DFT results

Cu3Si (space group P4/mmm, no. 123) | DFT-PBEsol | E_f -0.10 eV atom⁻¹; vs measured: Cu3Si (phase not stated): formation enthalpy = -13.6 kJ/mol
KAu (space group Cmcm, no. 63) | PET-OMAD-S (machine-learned potential) | E_f -0.17 eV atom⁻¹